With SevenNet-0+D3(BJ) (machine-learned potential), we obtain for rhombohedral Mg2PBr (R3m, no. 160) (remark: without LO-TO splitting) a highest Γ-point phonon frequency of 424 cm-1. With PET-MAD-S 1.6 (machine-learned potential), we obtain for rhombohedral WTiCV (R3m, no. 160) (remark: without LO-TO splitting) a highest Γ-point phonon frequency of 680 cm-1. With r2SCAN, we obtain for orthorhombic SbNbO4 (Pna21, no. 33) (-0.5% biaxial strain in the (001) plane) (remark: without LO-TO splitting) a highest Γ-point phonon frequency of 900 cm-1. Calculations on rhombohedral ordered Cd0.5Zn0.5Te (R3m, no. 160) (-3.6% biaxial strain in the (0001) plane, other dimensions held) with bond-order (force field) (remark: without LO-TO splitting) yield a highest Γ-point phonon frequency of 246 cm-1. Calculations on Cs2HgGeCl6 (Amm2) with PET-OMAD-S (machine-learned potential) (remark: without LO-TO splitting) yield a highest Γ-point phonon frequency of 219 cm-1. Calculations on an ultrathin sheet of SbVC2 (+2.4% biaxial strain in its plane) with PET-MAD-S 1.6 (machine-learned potential) (remark: without LO-TO splitting) yield a highest Γ-point phonon frequency of 738 cm-1. With PET-OMat-S (machine-learned potential), we obtain for rhombohedral ordered Sc0.5In0.5N (R-3m, no. 166) (+3.6% biaxial strain in the (0001) plane) (remark: without LO-TO splitting) a highest Γ-point phonon frequency of 511 cm-1. With GFN1-xTB (tight binding), we obtain for trigonal In6P5As (P3m1, no. 156) (remark: without LO-TO splitting) a highest Γ-point phonon frequency of 350 cm-1.